- monoclinic ZnCu2GeTe3S in Cm: HSE06 calculated Eg (direct) 0.70 eV